Calculated properties

HSE06 hybrid DFT predicts that the complex formed by Si-site C and Si-site Ga (C<sub>Si</sub>–Ga<sub>Si</sub>) in quartz (SiO<sub>2</sub>) (space group P3<sub>2</sub>21, #154) (charge 0, spin 1/2, about C1 symmetry, nucleus: O with 1 Si at 1.66 Å, with the most spin) has an atomic p spin population ρ<sub>p</sub> (PAW sphere) of 0.720 electrons.